r2SCAN+rVV10 gives an unsupported 4-cation-layer (111) slab cleaved from ferroelectric o-Hf<sub>0.5</sub>Zr<sub>0.5</sub>O<sub>2</sub> (Pca21) (spontaneous polarization along c, Hf and Zr on alternating atomic planes, 1 × 2 lateral cell, positive face gains and negative face loses 1 O²⁻ per 91 Å²) (remark: not checked against measurements) a bulk-normalized polar displacement at the slab center (component along the bulk polarization) of 100 %, a size of the in-plane polar shift between the cation and anion sublattices in the middle of the film of 0.233 Å and a polar displacement of cations relative to anions at the film center, toward the positive surface of 0.170 Å.

r2SCAN+rVV10 gives a free-standing (100) film of 4 cation layers cut from polar orthorhombic (Pca21) ZrO2 (polar axis c, with 2 H2O taken up on each face per 26 Å² cell) (remark: not checked against measurements) a bulk-normalized polar displacement at the slab center (component along the bulk polarization) of 96 %, a size of the in-plane polar shift between the cation and anion sublattices in the middle of the film of 0.276 Å and a magnitude of the relative cation–anion displacement along the surface normal in the middle of the slab of 0.000 Å.

r2SCAN+rVV10 gives a free-standing (100) film of 6 cation layers cut from polar orthorhombic (Pca21) HfO2 (polar axis c, at -3% biaxial strain, bare) (remark: not checked against measurements) a bulk-normalized polar displacement at the slab center (component along the bulk polarization) of 88 %, a size of the in-plane polar shift between the cation and anion sublattices in the middle of the film of 0.295 Å and a magnitude of the relative cation–anion displacement along the surface normal in the middle of the slab of 0.000 Å.